1. MgPdSn [F-43m]: r2SCAN plasma frequency ω<sub>p</sub> 7.60 eV, Fermi velocity v<sub>F</sub> (rms) 10.5 ×10⁵ m/s, resistivity–mean free path product (ρλ) 9.14 ×10⁻¹⁶ Ω m²
2. hexagonal Ag3 As1 Ca3 Sb2 [P-62m]: r2SCAN Ag 4d electron count per atom (filled states) 9.9, Ag 4d-band center vs. E<sub>F</sub> (occupied states) -5.04 eV, Sb 5s electron count per atom (filled states) 1.7, Sb 5s-band center vs. E<sub>F</sub> (occupied states) -9.75 eV, Sb 5p electron count per atom (filled states) 4.7, Sb 5p-band center vs. E<sub>F</sub> (occupied states) -2.62 eV
3. cubic Cu1 Fe1 Pd1 Rh1 [F-43m]: r2SCAN + SOC spin contribution to the magnetization 0.96 T
4. orthorhombic Ag1 Rb2 S4 Ta1 [Fddd]: r2SCAN+rVV10 electron effective mass m* 2.70 m₀
5. Tl(NO3)2 [P1]: r2SCAN + SOC SOC-induced valence-band spin splitting 1 meV, conduction-band spin splitting 0.00 meV
6. monoclinic C<sub>3</sub>H<sub>5</sub>ClN<sub>4</sub>O<sub>4</sub> [P2<sub>1</sub>/c]: r2SCAN+rVV10 H–N nearest-neighbor distance 1.02 Å, C–H nearest-neighbor distance 1.09 Å, O–N nearest-neighbor distance 1.21 Å, C–N nearest-neighbor distance 1.28 Å, shortest C–C distance 1.52 Å, C–Cl nearest-neighbor distance 1.72 Å
7. tetragonal Al1 Sb1 Ti1 [I4/mmm]: r2SCAN reflectance dip wavelength 520 nm, minimum reflectance of the dip 42 %
8. monoclinic Ga1 Mg2 Pt2 [C2/c]: r2SCAN ΔH<sub>f</sub> -0.8 eV/atom
9. monoclinic Hf1 Rb2 Te6 U2 [C2/m]: r2SCAN+rVV10 calculated energy gap 0.0 eV
10. orthorhombic Ga1 Ni1 Tb1 [Pnma]: r2SCAN bulk modulus 98 GPa
11. monoclinic F5 Mn1 Sc1 [C2/c]: r2SCAN+U shifted to the HSE06 gap refractive index n in the crystallographic c direction at λ = 589 nm 1.46, refractive index along the b axis at 589 nm 1.50, refractive index at 589 nm normal to the bc plane 1.51
12. tetragonal Hg1 Na4 Tl3 [P-4m2]: r2SCAN interband imaginary permittivity ε″ at 3 eV 10, interband imaginary permittivity ε″ at 5 eV 2.3
13. monoclinic C<sub>8</sub>H<sub>12</sub>Cl<sub>2</sub>O<sub>4</sub> [P2<sub>1</sub>/c]: r2SCAN+rVV10 average partial charge on carbon by Bader partitioning 0.56 e, average partial charge on hydrogen by Bader partitioning 0.07 e, average partial charge on oxygen by Bader partitioning -1.19 e, average partial charge on chlorine by Bader partitioning -0.28 e
14. CsTlF2 [C2/m]: r2SCAN m<sub>h</sub>* along b 0.88 m₀, hole effective mass at 10° from [10−1] 2.4 m₀, m<sub>h</sub> at 29° to the (001) plane normal 9.7 m₀
15. tetragonal Ag3 Cu1 In4 Te8 [P-4]: r2SCAN+rVV10 hole effective mass m<sub>h</sub>* in the (001) plane 0.54 m₀, hole mass parallel to the c-axis 0.55 m₀
16. cubic Ag2 Au1 Mg1 [F-43m]: r2SCAN reflectance dip wavelength 460 nm, minimum reflectance of the dip 62 %